Calculated properties

* In2AlGaNSb3 (Pmm2): GGA-PBEsol (remark: doubtful: the cell and its end members may not have kept one structure) energy of mixing from In2Al2NSb3 and In2Ga2NSb3 in the Pmm2 structure 41.20 meV/atom
* ZnSnCl6 (R-3): HSE lowest optical phonon at the zone centre (negative if imaginary) 53.19 cm⁻¹
* c-sodium thioantimonate: GGA-PBEsol (remark: without LO-TO splitting) highest zone-center phonon 370 cm⁻¹
* AlBAs2 (P-4m2), +1% biaxial strain parallel to (001), zero out-of-plane strain: AM05 energy relative to the unstrained cell 2.270 meV/atom, mean in-plane stress, positive in tension 1.980 GPa
* Ti2Co2Cu (Immm), using the Ti2Co2Al cell parameters: HSE12s density of states within about 0.2 eV of the Fermi level 0.455 states/eV per atom
* VTaGe4 (C2/m): GGA-PBEsol bulk modulus 155 GPa
* La3Y3Bi3Te2Se (Cm), at 4 GPa: r2SCAN+SOC calculated band gap 0.0 eV
* Li7O2Cl3 (I4/mmm): vdW-DF3-opt1 (remark: doubtful) hole mass (harmonic mean over directions) 1.591 m_e
* TaCoPtZn (I-4m2): r²SCAN lowest optical phonon at the zone centre (negative if imaginary) 136.2 cm⁻¹
* Ba3BrCl5 (Amm2): r²SCAN static dielectric constant 11
* Sc2C3N6 (C2/m): r²SCAN electron effective mass 0.85 electron masses
* MgSc3Pt2 (P4/mmm): GGA-PBEsol bulk modulus 91 GPa
* Y4Au3Li (P4/mmm), ε_biax = +1.2% in the (001) plane: HSE lowest optical phonon at the zone centre (negative if imaginary) 37.59 cm⁻¹
* Y2S2Te (Immm): HSE density 4.078 g/cm³, mean distance to the nearest neighbour 2.788 Å, lattice constant a 4.186 Å, lattice constant b 5.338 Å, lattice constant c 13.47 Å, mean distance from the Y site to its 6 nearest neighbours 2.835 Å
* In3Ga3Al2As8 (R3m): GGA-PBEsol (remark: without LO-TO splitting) highest zone-center phonon 364 cm⁻¹
* CaYCu2Ge2 (P-3m1): r²SCAN (remark: doubtful: it relaxed to a cell whose proportions differ from the given one's by over 8%) volume 20 Å³ per atom
* SrPtGe2 (R-3m): WC calculated band gap 0.0 eV
* TlInH2S2 (P-1): HSE06+D3(BJ) hole mass (harmonic mean over directions) 1.763 m_e, highest zone-centre vibration of the computed cell 4300 cm⁻¹, energy of mixing from InHS and TlHS in the P-1 structure -22.18 meV/atom
* ZrGeO4 (zirconium germanate) (I41/a), ε_biax = -0.75% in the (001) plane: HSE strain normal to the (001) plane 0.665 %
* CdPbTe2 (R3m): r2SCAN+rVV10 electron effective mass 0.45 electron masses
* TiSi5Mo2Ru4 (I4/mmm): GGA-PBEsol density of states within about 0.4 eV of the Fermi level 0.504 states/eV per atom
* CaLaAgS3 (P21/m): GGA-PBEsol transverse speed of sound in a polycrystal 2.646 km/s, elastic Debye temperature 309.8 K
* RbK2WS4 (I-42m): MS-B86bl density of states within about 0.4 eV of the Fermi level 0.592 states/eV per atom
* BeCuAs (R-3m), using the BeCuP cell parameters: GGA-PBEsol calculated band gap 0.4 eV
* In2PSb (Cm): LDA volume 29 Å³ per atom
* RhPtZnCd (Pmmm): AM05 density of states within about 0.2 eV of the Fermi level 0.282 states/eV per atom, Drude plasma energy (mean over directions) 5.260 eV, resistivity times mean free path, ρλ (mean over directions) 14.78 10⁻¹⁶ Ω m²
* CsKRb2Mg4Bi4 (I4mm): PET-OMat-S (machine-learned potential) (remark: without LO-TO splitting) highest zone-center phonon 229 cm⁻¹
* Pb3Zn2Se5 (R3m), ε_biax = +2% in the (0001) plane: DD-RSH-CAM calculated smallest direct gap 1.315 eV
* TiAgIn (P63/mmc): r²SCAN (remark: doubtful: a missing or small moment may come from starting with too little spin, or none) resistivity from phonons at 300 K (in the basal plane) 95.68 μΩ cm, resistivity from phonons at 300 K (along c) 19.92 μΩ cm
* IrCu2Zn (I4/mmm): LAK density of states within about 0.2 eV of the Fermi level 0.557 states/eV per atom, mean Fermi velocity 4.348 10⁵ m/s
* AlPbP (P3m1): GGA-PBEsol (remark: without LO-TO splitting) highest zone-center phonon 454 cm⁻¹
* Ti5Te (C2/m): GGA-PBEsol volume 17 Å³ per atom